| formula | symmetry | case | functional | remark | result |
|---|---|---|---|---|---|
| trigonal Al3Ni2 | P-3m1, No. 164 | Pt impurity, chemical-potential range limited by precipitation of the pure elements or by vacancies forming spontaneously, without other compounds as competing phases | PBEsol on r2SCAN geometries | the same calculation in r2SCAN missed its lab check | equilibrium E_a for Ni-vacancy-assisted diffusion from the ground-state site, Ni-rich 4.60 eV; equilibrium E_a for Ni-vacancy-assisted diffusion from the ground-state site, Al-rich 3.04 eV |
| Ni2Si | Pnma | dissolved Os, rich limits set by the pure elements or spontaneous vacancies, ignoring other compounds | optB86b-vdW on r2SCAN geometries | the same calculation in r2SCAN missed its lab check | equilibrium E_a for Ni-vacancy-assisted diffusion from the ground-state site, Ni-rich 2.67 eV; equilibrium E_a for Ni-vacancy-assisted diffusion from the ground-state site, Si-rich 1.86 eV |